reaction Pt(CO)2(g) → Pt(CO)(g) + CO(g) / CCSD(T)//ωB97X-D3(BJ) (remark: not checked against measurements) / bond dissociation energy D_0: 1.99 eV
gas-phase dissociation AlH(OMe)2 → AlH(OMe) + OCH3 / PBE0-D3(BJ)//ωB97X-D3(BJ) (remark: not checked against measurements) / bond dissociation energy D_0: 4.61 eV
the gas-phase dissociation MnCl(CO)4 → Mn(CO)4 + Cl / r2SCAN-D4//ωB97X-D3(BJ) (remark: not checked against measurements; a ground state's spin is unsure) / bond dissociation energy D_0: 3.80 eV
CI + F channel of gas-phase CFI dissociation / B2GP-PLYP-D3(BJ)//ωB97X-D3(BJ) (remark: not checked against measurements) / bond dissociation energy D_0: 4.84 eV